Relaxed structures from a DFT study of Sn at the coincidence interface of Ir(111) with Ti-terminated TiN(111)

They can include metastable forms and reference structures, such as a clean host or a free molecule. Learned potentials proposed many of the starting structures, and made any amorphous part.

A periodic cell (Ir95N39SnTi52), relaxed in r2SCAN with the first 42 atoms held:
187
Lattice="10.8748 0 0 -5.4374 9.4178 0 5.4374 -3.1393 22.7769" pbc="T T T"
N 8.325 -2.415 18.509
N 11.258 -1.698 18.538
N 14.237 -1.001 18.509
N 6.295 -0.256 18.518
N 9.211 0.513 18.538
N 12.149 1.181 18.538
N 10.056 3.412 18.509
N 2.066 4.091 18.518
N 7.945 5.579 18.518
N -0.002 6.277 18.484
N 4.222 1.892 18.575
N 7.121 2.71 18.575
N 4.963 4.812 18.575
Ti 12.946 -2.128 19.702
Ti 5.066 -1.48 19.694
Ti 7.995 -0.733 19.702
Ti 10.873 -0.001 19.678
Ti 2.955 0.66 19.691
Ti 5.984 1.402 19.691
Ti 8.822 2.229 19.691
Ti 11.678 2.857 19.702
Ti 3.658 3.531 19.691
Ti 6.664 4.481 19.691
Ti 9.62 5.127 19.694
Ti 1.621 5.767 19.694
Ti 4.53 6.526 19.691
Ir 9.544 -0.803 21.832
Ir 12.232 -0.751 21.832
Ir 10.843 1.551 21.832
Ir -0.002 6.277 21.841
Ir 4.015 -0.765 21.875
Ir 6.721 -0.771 21.879
Ir 8.104 1.493 21.891
Ir 2.676 1.65 21.891
Ir 9.526 3.86 21.875
Ir 1.407 3.979 21.879
Ir 8.178 6.206 21.879
Ir 2.766 6.319 21.875
Ir 5.526 6.272 21.891
Ir 5.365 1.597 22.014
Ir 6.806 3.848 22.014
Ir 4.136 3.97 22.014
Ir -0.024 1.554 1.371
Ir 2.699 1.563 1.365
Ir 5.464 1.562 1.364
Ir 8.163 1.552 1.359
Ir -1.404 3.919 1.401
Ir 1.318 3.894 1.395
Ir 4.066 3.901 1.366
Ir 6.783 3.94 1.363
Ir 2.739 6.235 1.399
Ir -2.723 6.319 1.397
Ir -0.001 6.274 1.439
Ir 5.445 6.286 1.361
Ir 1.399 8.608 1.393
Ir 4.098 8.614 1.376
Ir -4.078 8.652 1.373
Ir -1.339 8.663 1.402
Ir 1.365 0.791 3.569
Ir 4.081 0.792 3.595
Ir 6.79 0.782 3.574
Ir 9.509 0.768 3.578
Ir -0.02 3.123 3.594
Ir 2.715 3.128 3.592
Ir 5.437 3.129 3.589
Ir 8.14 3.126 3.592
Ir -1.371 5.489 3.605
Ir 1.364 5.473 3.604
Ir 4.092 5.458 3.574
Ir 6.795 5.488 3.591
Ir 0.008 7.847 3.605
Ir 2.735 7.826 3.59
Ir 5.444 7.838 3.583
Ir -2.719 7.859 3.595
Ir 2.721 -0.004 5.802
Ir 5.457 0.001 5.799
Ir 8.157 0 5.771
Ir 10.885 -0.003 5.775
Ir 1.358 2.325 5.801
Ir 4.083 2.337 5.82
Ir 6.797 2.349 5.806
Ir 9.511 2.338 5.808
Ir -0.006 4.688 5.795
Ir 2.724 4.678 5.8
Ir 5.427 4.697 5.809
Ir 8.14 4.709 5.806
Ir 4.08 7.036 5.781
Ir -1.363 7.065 5.796
Ir 1.378 7.051 5.796
Ir 6.779 7.066 5.812
Ir 4.118 -0.772 8.01
Ir 6.795 -0.798 7.987
Ir 12.296 -0.775 8.039
Ir 2.729 1.554 8.042
Ir 5.463 1.564 8.029
Ir 8.127 1.611 8.037
Ir 10.879 1.596 8.032
Ir 1.345 3.877 8.008
Ir 4.081 3.889 8.031
Ir 6.781 3.918 8.031
Ir 9.479 3.924 8.005
Ir 2.701 6.176 8.006
Ir 5.456 6.21 8.039
Ir 0.007 6.263 7.964
Ir 8.139 6.302 7.998
Sn 9.535 -0.815 8.137
Ir 1.302 5.425 10.189
Ir -1.365 5.537 10.157
Ir 0.065 7.789 10.177
Ir 4.156 0.749 10.309
Ir 6.865 0.725 10.308
Ir 1.324 0.777 10.35
Ir -0.088 3.13 10.303
Ir 2.678 3.08 10.31
Ir 5.443 3.121 10.345
Ir 8.138 3.175 10.313
Ir 4.048 5.432 10.312
Ir 6.812 5.53 10.307
Ir -2.659 7.897 10.3
Ir 9.508 0.765 10.447
Ir 2.72 7.712 10.4
Ir 5.527 7.822 10.47
Ti 4.889 -1.396 12.497
Ti 7.932 -0.649 12.53
Ti 10.868 -0.005 12.534
Ti 2.876 0.739 12.481
Ti 5.806 1.48 12.488
Ti 8.808 2.139 12.512
Ti 0.902 2.898 12.501
Ti 3.811 3.652 12.493
Ti 6.683 4.291 12.495
Ti 9.64 4.951 12.5
Ti 1.761 5.889 12.517
Ti 4.606 6.56 12.518
Ti 7.474 7.196 12.509
N 0.463 4.607 13.62
N -1.689 6.714 13.613
N 1.209 7.533 13.624
N 9.596 -1.179 13.677
N 12.537 -0.51 13.659
N 4.575 0.262 13.671
N 7.508 1.011 13.689
N 10.491 1.707 13.664
N 2.544 2.418 13.68
N 5.432 3.141 13.702
N 8.361 3.848 13.672
N 3.357 5.325 13.679
N 6.246 6.006 13.681
Ti 2.099 4.113 14.849
Ti 7.937 5.545 14.848
Ti -0.009 6.286 14.816
Ti 11.276 -1.695 14.884
Ti 3.329 -0.974 14.856
Ti 6.258 -0.224 14.854
Ti 9.202 0.506 14.889
Ti 12.143 1.202 14.877
Ti 4.185 1.93 14.861
Ti 7.107 2.674 14.866
Ti 10.053 3.384 14.863
Ti 5.003 4.829 14.868
Ti 2.918 7.024 14.873
N 12.957 -2.184 16.092
N 5.012 -1.45 16.079
N 7.935 -0.708 16.097
N 10.874 0.003 16.102
N 2.934 0.713 16.102
N 5.855 1.457 16.115
N 8.788 2.192 16.105
N 11.724 2.899 16.092
N 3.762 3.618 16.115
N 6.682 4.35 16.116
N 9.62 5.074 16.079
N 1.665 5.801 16.081
N 4.582 6.52 16.108
Ti 6.683 -1.925 17.329
Ti 9.604 -1.198 17.32
Ti 12.545 -0.499 17.32
Ti 4.607 0.232 17.342
Ti 7.541 0.978 17.336
Ti 10.47 1.697 17.321
Ti 2.509 2.397 17.333
Ti 8.366 3.877 17.344
Ti 0.425 4.59 17.328
Ti 3.332 5.306 17.345
Ti 6.256 6.043 17.334
Ti 9.196 6.751 17.328
Ti 5.436 3.138 17.378

A periodic cell (Ir95N39SnTi52), relaxed in r2SCAN with the first 42 atoms held:
187
Lattice="10.8748 0 0 -5.4374 9.4178 0 5.4374 -3.1393 22.7769" pbc="T T T"
N 8.325 -2.415 18.509
N 11.258 -1.698 18.538
N 14.237 -1.001 18.509
N 6.295 -0.256 18.518
N 9.211 0.513 18.538
N 12.149 1.181 18.538
N 10.056 3.412 18.509
N 2.066 4.091 18.518
N 7.945 5.579 18.518
N -0.002 6.277 18.484
N 4.222 1.892 18.575
N 7.121 2.71 18.575
N 4.963 4.812 18.575
Ti 12.946 -2.128 19.702
Ti 5.066 -1.48 19.694
Ti 7.995 -0.733 19.702
Ti 10.873 -0.001 19.678
Ti 2.955 0.66 19.691
Ti 5.984 1.402 19.691
Ti 8.822 2.229 19.691
Ti 11.678 2.857 19.702
Ti 3.658 3.531 19.691
Ti 6.664 4.481 19.691
Ti 9.62 5.127 19.694
Ti 1.621 5.767 19.694
Ti 4.53 6.526 19.691
Ir 9.544 -0.803 21.832
Ir 12.232 -0.751 21.832
Ir 10.843 1.551 21.832
Ir -0.002 6.277 21.841
Ir 4.015 -0.765 21.875
Ir 6.721 -0.771 21.879
Ir 8.104 1.493 21.891
Ir 2.676 1.65 21.891
Ir 9.526 3.86 21.875
Ir 1.407 3.979 21.879
Ir 8.178 6.206 21.879
Ir 2.766 6.319 21.875
Ir 5.526 6.272 21.891
Ir 5.365 1.597 22.014
Ir 6.806 3.848 22.014
Ir 4.136 3.97 22.014
Ir -0.026 1.557 1.373
Ir 2.7 1.57 1.364
Ir 5.459 1.57 1.36
Ir 8.16 1.555 1.361
Ir -1.401 3.921 1.404
Ir 1.318 3.898 1.393
Ir 4.064 3.903 1.359
Ir 6.776 3.942 1.365
Ir 2.738 6.243 1.402
Ir -2.725 6.331 1.398
Ir 0 6.28 1.439
Ir 5.441 6.293 1.365
Ir 1.398 8.613 1.397
Ir 4.095 8.62 1.377
Ir -4.08 8.658 1.373
Ir -1.34 8.67 1.399
Ir 1.351 0.796 3.58
Ir 4.078 0.805 3.588
Ir 6.797 0.786 3.592
Ir 9.507 0.779 3.587
Ir -0.036 3.14 3.578
Ir 2.714 3.139 3.586
Ir 5.446 3.148 3.568
Ir 8.136 3.137 3.593
Ir -1.374 5.5 3.607
Ir 1.362 5.483 3.605
Ir 4.086 5.484 3.592
Ir 6.793 5.5 3.593
Ir 2.733 7.837 3.595
Ir -2.72 7.859 3.581
Ir 0.006 7.861 3.605
Ir 5.441 7.851 3.586
Ir 2.716 -0.003 5.778
Ir 5.449 0.016 5.81
Ir 8.169 0.009 5.807
Ir 10.876 0.008 5.813
Ir 1.338 2.354 5.77
Ir 4.09 2.357 5.787
Ir 6.796 2.369 5.808
Ir 9.507 2.363 5.801
Ir -0.016 4.701 5.789
Ir 2.715 4.684 5.809
Ir 5.431 4.708 5.808
Ir 8.135 4.725 5.812
Ir -1.371 7.081 5.79
Ir 1.368 7.064 5.796
Ir 4.078 7.062 5.811
Ir 6.786 7.079 5.801
Ir 4.141 -0.801 7.995
Ir 6.836 -0.779 8.004
Ir 9.526 -0.801 8.043
Ir 12.21 -0.801 8.033
Ir 5.505 1.578 8.032
Ir 8.147 1.584 8.043
Ir 10.796 1.574 8.04
Ir 1.307 3.93 7.99
Ir 4.099 3.939 8.018
Ir 6.772 3.938 8.03
Ir 9.475 3.943 8.01
Ir 2.718 6.231 8.008
Ir -0.003 6.28 7.966
Ir 5.426 6.267 8.043
Ir 8.132 6.323 8.002
Sn 2.723 1.558 8.136
Ir 1.299 5.462 10.177
Ir -1.375 5.577 10.171
Ir 0.069 7.828 10.178
Ir 6.865 0.776 10.325
Ir -0.083 3.152 10.3
Ir 8.13 3.217 10.303
Ir 4.021 5.447 10.315
Ir 6.781 5.564 10.312
Ir 2.752 7.777 10.283
Ir -2.673 7.945 10.296
Ir 1.292 0.804 10.448
Ir 4.202 0.757 10.415
Ir 9.512 0.754 10.357
Ir 2.658 3.133 10.413
Ir 5.428 3.143 10.351
Ir 5.458 7.872 10.366
Ti 4.888 -1.406 12.503
Ti 7.915 -0.67 12.5
Ti 10.872 -0.009 12.525
Ti 2.871 0.736 12.513
Ti 5.809 1.469 12.516
Ti 8.791 2.12 12.485
Ti 0.894 2.873 12.524
Ti 3.822 3.643 12.52
Ti 6.69 4.284 12.492
Ti 9.647 4.929 12.491
Ti 1.776 5.872 12.5
Ti 4.635 6.549 12.489
Ti 7.489 7.184 12.493
N 0.471 4.598 13.617
N -1.688 6.703 13.613
N 1.213 7.516 13.613
N 9.593 -1.192 13.655
N 12.531 -0.525 13.665
N 4.578 0.248 13.687
N 7.51 0.99 13.687
N 10.478 1.689 13.66
N 2.543 2.412 13.701
N 5.439 3.132 13.714
N 8.364 3.833 13.668
N 3.367 5.321 13.678
N 6.256 5.999 13.68
Ti 7.943 5.537 14.843
Ti -0.004 6.272 14.809
Ti 11.276 -1.705 14.876
Ti 3.328 -0.984 14.863
Ti 6.264 -0.241 14.855
Ti 9.197 0.495 14.873
Ti 12.137 1.192 14.885
Ti 4.187 1.921 14.88
Ti 7.112 2.664 14.864
Ti 10.048 3.371 14.861
Ti 2.099 4.107 14.858
Ti 5.012 4.824 14.87
Ti 2.923 7.016 14.86
N 12.955 -2.191 16.091
N 5.014 -1.458 16.079
N 7.94 -0.716 16.092
N 10.871 -0.006 16.099
N 2.932 0.706 16.108
N 5.859 1.449 16.118
N 8.79 2.182 16.103
N 11.722 2.894 16.094
N 3.766 3.615 16.12
N 6.687 4.344 16.115
N 9.622 5.068 16.077
N 1.667 5.798 16.079
N 4.583 6.516 16.104
Ti 6.684 -1.929 17.327
Ti 9.605 -1.201 17.319
Ti 12.545 -0.502 17.321
Ti 4.609 0.229 17.347
Ti 7.542 0.975 17.334
Ti 10.469 1.695 17.32
Ti 2.508 2.394 17.336
Ti 8.366 3.874 17.342
Ti 0.425 4.587 17.328
Ti 3.333 5.306 17.343
Ti 6.256 6.041 17.333
Ti 9.198 6.748 17.327
Ti 5.436 3.137 17.382

A periodic cell (Ir95N39SnTi52), relaxed in r2SCAN with the first 42 atoms held:
187
Lattice="10.8748 0 0 -5.4374 9.4178 0 5.4374 -3.1393 22.7769" pbc="T T T"
N 8.325 -2.415 18.509
N 11.258 -1.698 18.538
N 14.237 -1.001 18.509
N 6.295 -0.256 18.518
N 9.211 0.513 18.538
N 12.149 1.181 18.538
N 10.056 3.412 18.509
N 2.066 4.091 18.518
N 7.945 5.579 18.518
N -0.002 6.277 18.484
N 4.222 1.892 18.575
N 7.121 2.71 18.575
N 4.963 4.812 18.575
Ti 12.946 -2.128 19.702
Ti 5.066 -1.48 19.694
Ti 7.995 -0.733 19.702
Ti 10.873 -0.001 19.678
Ti 2.955 0.66 19.691
Ti 5.984 1.402 19.691
Ti 8.822 2.229 19.691
Ti 11.678 2.857 19.702
Ti 3.658 3.531 19.691
Ti 6.664 4.481 19.691
Ti 9.62 5.127 19.694
Ti 1.621 5.767 19.694
Ti 4.53 6.526 19.691
Ir 9.544 -0.803 21.832
Ir 12.232 -0.751 21.832
Ir 10.843 1.551 21.832
Ir -0.002 6.277 21.841
Ir 4.015 -0.765 21.875
Ir 6.721 -0.771 21.879
Ir 8.104 1.493 21.891
Ir 2.676 1.65 21.891
Ir 9.526 3.86 21.875
Ir 1.407 3.979 21.879
Ir 8.178 6.206 21.879
Ir 2.766 6.319 21.875
Ir 5.526 6.272 21.891
Ir 5.365 1.597 22.014
Ir 6.806 3.848 22.014
Ir 4.136 3.97 22.014
Ir -0.024 1.557 1.376
Ir 2.701 1.569 1.36
Ir 5.46 1.571 1.365
Ir 8.162 1.557 1.361
Ir -1.411 3.921 1.401
Ir 1.324 3.895 1.398
Ir 4.066 3.903 1.36
Ir 6.78 3.947 1.36
Ir 2.74 6.243 1.401
Ir -2.727 6.327 1.396
Ir -0.002 6.288 1.439
Ir 5.442 6.293 1.366
Ir 1.401 8.613 1.394
Ir 4.097 8.621 1.377
Ir -4.08 8.659 1.376
Ir -1.341 8.671 1.398
Ir 1.352 0.795 3.586
Ir 4.079 0.804 3.588
Ir 6.797 0.786 3.587
Ir 9.508 0.779 3.586
Ir -0.022 3.134 3.597
Ir 2.701 3.146 3.571
Ir 5.435 3.141 3.585
Ir 8.148 3.143 3.577
Ir -1.374 5.499 3.605
Ir 1.359 5.484 3.603
Ir 4.088 5.485 3.593
Ir 6.792 5.499 3.591
Ir 0.007 7.846 3.589
Ir 2.734 7.839 3.595
Ir -2.72 7.872 3.595
Ir 5.444 7.851 3.587
Ir 2.723 0.011 5.809
Ir 5.449 -0.001 5.774
Ir 8.167 0.011 5.808
Ir 10.875 0.006 5.813
Ir 1.355 2.349 5.8
Ir 4.066 2.361 5.78
Ir 6.807 2.368 5.79
Ir 9.507 2.362 5.806
Ir -0.011 4.704 5.8
Ir 2.711 4.692 5.798
Ir 5.425 4.707 5.817
Ir 8.139 4.721 5.8
Ir -1.363 7.079 5.791
Ir 1.364 7.064 5.787
Ir 4.078 7.066 5.811
Ir 6.782 7.078 5.808
Ir 4.088 -0.795 7.995
Ir 6.866 -0.825 7.999
Ir 9.53 -0.795 8.044
Ir 12.249 -0.758 8.045
Ir 2.682 1.576 8.033
Ir 8.201 1.581 8.035
Ir 10.859 1.573 8.047
Ir 1.34 3.893 8.002
Ir 4.052 3.946 8.018
Ir 9.47 3.949 8.007
Ir 6.798 3.987 8.02
Ir 2.722 6.243 8.009
Ir 0 6.29 7.963
Ir 5.425 6.268 8.045
Ir 8.13 6.319 8.007
Sn 5.465 1.581 8.115
Ir 1.299 5.461 10.171
Ir -1.372 5.574 10.171
Ir 0.062 7.84 10.166
Ir 2.682 3.11 10.306
Ir -0.087 3.154 10.291
Ir 8.128 3.212 10.303
Ir 4.025 5.452 10.315
Ir 6.781 5.559 10.331
Ir 2.757 7.777 10.301
Ir -2.676 7.929 10.301
Ir 6.896 0.743 10.418
Ir 1.343 0.812 10.377
Ir 4.144 0.774 10.402
Ir 9.533 0.754 10.35
Ir 5.438 3.174 10.437
Ir 5.469 7.874 10.35
Ti 4.889 -1.406 12.5
Ti 7.921 -0.669 12.514
Ti 10.871 -0.006 12.516
Ti 2.868 0.721 12.513
Ti 5.792 1.48 12.519
Ti 8.79 2.118 12.488
Ti 0.899 2.882 12.497
Ti 3.808 3.644 12.515
Ti 6.694 4.288 12.516
Ti 9.643 4.934 12.494
Ti 1.778 5.874 12.499
Ti 4.635 6.551 12.491
Ti 7.49 7.182 12.501
N 0.469 4.599 13.613
N -1.687 6.702 13.615
N 1.213 7.519 13.614
N 9.599 -1.188 13.656
N 12.531 -0.522 13.66
N 4.576 0.245 13.69
N 7.509 0.993 13.696
N 10.483 1.693 13.651
N 2.543 2.409 13.684
N 5.432 3.141 13.723
N 8.365 3.832 13.673
N 3.368 5.324 13.678
N 6.254 6.002 13.687
Ti -0.002 6.274 14.809
Ti 11.274 -1.701 14.875
Ti 3.327 -0.986 14.865
Ti 6.263 -0.237 14.856
Ti 9.204 0.497 14.879
Ti 12.135 1.198 14.877
Ti 4.183 1.921 14.879
Ti 7.11 2.662 14.872
Ti 10.05 3.371 14.854
Ti 2.098 4.106 14.852
Ti 5.008 4.827 14.873
Ti 7.946 5.538 14.85
Ti 2.925 7.014 14.86
N 12.955 -2.191 16.093
N 5.014 -1.458 16.079
N 7.939 -0.715 16.092
N 10.873 -0.003 16.099
N 2.93 0.707 16.107
N 5.857 1.45 16.121
N 8.791 2.183 16.104
N 11.722 2.895 16.091
N 3.762 3.615 16.118
N 6.686 4.345 16.119
N 9.624 5.067 16.077
N 1.668 5.798 16.077
N 4.583 6.519 16.106
Ti 6.684 -1.929 17.328
Ti 9.604 -1.2 17.32
Ti 12.544 -0.501 17.319
Ti 4.609 0.229 17.346
Ti 7.541 0.975 17.336
Ti 10.47 1.695 17.318
Ti 2.509 2.394 17.336
Ti 8.366 3.874 17.345
Ti 0.424 4.587 17.326
Ti 3.332 5.306 17.344
Ti 6.257 6.042 17.335
Ti 9.198 6.748 17.329
Ti 5.435 3.138 17.383

A periodic cell (Ir95N39SnTi52), relaxed in r2SCAN with the first 42 atoms held:
187
Lattice="10.8748 0 0 -5.4374 9.4178 0 5.4374 -3.1393 22.7769" pbc="T T T"
N 8.325 -2.415 18.509
N 11.258 -1.698 18.538
N 14.237 -1.001 18.509
N 6.295 -0.256 18.518
N 9.211 0.513 18.538
N 12.149 1.181 18.538
N 10.056 3.412 18.509
N 2.066 4.091 18.518
N 7.945 5.579 18.518
N -0.002 6.277 18.484
N 4.222 1.892 18.575
N 7.121 2.71 18.575
N 4.963 4.812 18.575
Ti 12.946 -2.128 19.702
Ti 5.066 -1.48 19.694
Ti 7.995 -0.733 19.702
Ti 10.873 -0.001 19.678
Ti 2.955 0.66 19.691
Ti 5.984 1.402 19.691
Ti 8.822 2.229 19.691
Ti 11.678 2.857 19.702
Ti 3.658 3.531 19.691
Ti 6.664 4.481 19.691
Ti 9.62 5.127 19.694
Ti 1.621 5.767 19.694
Ti 4.53 6.526 19.691
Ir 9.544 -0.803 21.832
Ir 12.232 -0.751 21.832
Ir 10.843 1.551 21.832
Ir -0.002 6.277 21.841
Ir 4.015 -0.765 21.875
Ir 6.721 -0.771 21.879
Ir 8.104 1.493 21.891
Ir 2.676 1.65 21.891
Ir 9.526 3.86 21.875
Ir 1.407 3.979 21.879
Ir 8.178 6.206 21.879
Ir 2.766 6.319 21.875
Ir 5.526 6.272 21.891
Ir 5.365 1.597 22.014
Ir 6.806 3.848 22.014
Ir 4.136 3.97 22.014
Ir -0.012 1.558 1.378
Ir 2.711 1.572 1.361
Ir 5.467 1.573 1.36
Ir 8.165 1.555 1.366
Ir -1.398 3.929 1.404
Ir 1.328 3.9 1.396
Ir 4.072 3.904 1.364
Ir 6.786 3.946 1.362
Ir 2.747 6.243 1.402
Ir -2.718 6.325 1.394
Ir 0.007 6.279 1.437
Ir 5.45 6.293 1.365
Ir 1.407 8.613 1.394
Ir 4.104 8.619 1.376
Ir -4.071 8.659 1.372
Ir -1.331 8.672 1.402
Ir 1.355 0.803 3.569
Ir 4.094 0.804 3.591
Ir 6.824 0.794 3.575
Ir 9.523 0.78 3.589
Ir -0.009 3.135 3.597
Ir 2.728 3.14 3.591
Ir 5.448 3.142 3.59
Ir 8.15 3.138 3.596
Ir -1.361 5.486 3.591
Ir 1.374 5.487 3.605
Ir 4.101 5.485 3.592
Ir 6.805 5.5 3.59
Ir 2.746 7.84 3.595
Ir -2.706 7.872 3.586
Ir 0.019 7.863 3.601
Ir 5.456 7.85 3.585
Ir 2.719 0.014 5.772
Ir 5.48 0.018 5.788
Ir 8.184 0.013 5.806
Ir 10.892 0.008 5.805
Ir 1.367 2.342 5.798
Ir 4.096 2.344 5.82
Ir 6.816 2.364 5.813
Ir 9.525 2.361 5.813
Ir 0.003 4.707 5.79
Ir 2.733 4.693 5.807
Ir 5.445 4.713 5.816
Ir 8.157 4.725 5.801
Ir -1.347 7.06 5.765
Ir 1.386 7.071 5.798
Ir 4.098 7.067 5.809
Ir 6.806 7.082 5.808
Ir 6.915 -0.774 8.009
Ir 9.555 -0.796 8.045
Ir 12.217 -0.761 8.035
Ir 2.722 1.616 8.036
Ir 5.5 1.627 8.031
Ir 8.169 1.591 8.04
Ir 10.876 1.574 8.041
Ir 1.356 3.895 7.997
Ir 4.098 3.901 8.03
Ir 6.8 3.945 8.034
Ir 9.497 3.957 8.005
Ir 0.052 6.247 7.964
Ir 2.749 6.244 8.002
Ir 5.456 6.274 8.044
Ir 8.134 6.279 7.996
Sn 4.132 -0.756 8.075
Ir 1.355 5.452 10.164
Ir -1.33 5.594 10.172
Ir 6.885 0.792 10.311
Ir 9.548 0.765 10.346
Ir 2.696 3.122 10.31
Ir -0.056 3.162 10.286
Ir 8.163 3.23 10.302
Ir 4.07 5.455 10.293
Ir 6.825 5.577 10.328
Ir 0.157 7.813 10.278
Ir 2.809 7.775 10.295
Ir 1.369 0.811 10.36
Ir 4.182 0.813 10.422
Ir 5.467 3.157 10.359
Ir -2.64 7.932 10.381
Ir 5.505 7.877 10.376
Ti 4.854 -1.4 12.521
Ti 7.889 -0.672 12.495
Ti 10.858 -0.011 12.515
Ti 2.863 0.714 12.523
Ti 5.802 1.468 12.511
Ti 8.784 2.116 12.479
Ti 0.896 2.879 12.498
Ti 3.811 3.646 12.495
Ti 6.682 4.285 12.498
Ti 9.62 4.93 12.492
Ti 1.744 5.879 12.501
Ti 4.614 6.552 12.495
Ti 7.467 7.188 12.518
N 9.579 -1.187 13.65
N 10.475 1.692 13.648
N 0.453 4.598 13.607
N 9.168 6.694 13.629
N 1.198 7.518 13.628
N 12.515 -0.518 13.668
N 4.566 0.255 13.698
N 7.5 0.99 13.684
N 2.54 2.411 13.681
N 5.426 3.132 13.708
N 8.351 3.828 13.671
N 3.35 5.324 13.663
N 6.24 5.999 13.687
Ti 10.043 3.37 14.85
Ti 2.092 4.108 14.845
Ti -0.016 6.271 14.816
Ti 11.263 -1.7 14.878
Ti 3.317 -0.986 14.873
Ti 6.253 -0.238 14.857
Ti 9.189 0.496 14.868
Ti 12.127 1.196 14.881
Ti 4.178 1.925 14.877
Ti 7.103 2.661 14.864
Ti 4.997 4.823 14.865
Ti 7.928 5.529 14.857
Ti 2.918 7.016 14.863
N 12.947 -2.192 16.096
N 5.007 -1.458 16.084
N 7.933 -0.715 16.091
N 10.864 -0.003 16.097
N 2.925 0.709 16.108
N 5.853 1.451 16.118
N 8.785 2.182 16.101
N 11.717 2.896 16.089
N 3.757 3.616 16.116
N 6.677 4.341 16.117
N 9.616 5.065 16.078
N 1.662 5.797 16.076
N 4.576 6.516 16.103
Ti 6.68 -1.929 17.327
Ti 9.601 -1.201 17.319
Ti 12.542 -0.501 17.321
Ti 4.606 0.23 17.346
Ti 7.54 0.975 17.334
Ti 10.465 1.694 17.317
Ti 2.506 2.396 17.335
Ti 8.364 3.874 17.343
Ti 0.423 4.585 17.325
Ti 3.329 5.305 17.343
Ti 6.251 6.041 17.332
Ti 9.195 6.749 17.331
Ti 5.435 3.138 17.38
